When MgZrZn2 in P4/mmm is calculated with r2SCAN+rVV10, the heat of formation is -0.24 eV per atom. We ran r²SCAN on EuPd3B in Pm-3m and found that its heat of formation is -0.52 eV per atom. We ran r2SCAN+U on BaGeF6 in R-3m and found that its heat of formation is -3.39 eV per atom. When KTlGeTe5 in I4/mcm is calculated with r2SCAN+rVV10, the heat of formation is -0.37 eV per atom.